compound & symmetry & functional & lowest q = 0 optical phonon frequency ν$_{opt}$ (minus sign if imaginary) [1/cm] \\
\hline
Ti$_2$S & P6$_3$/mmc & r²SCAN & 117.7 \\